Compound & Symmetry & Method & Minimum Ir–As interatomic distance [Å] & Minimum Ir–Ga interatomic distance [Å] & Minimum Ba–As interatomic distance [Å] \\
\hline
BaIr2GaAs & #107 & r²SCAN & 2.43 & 2.47 & 3.41 \\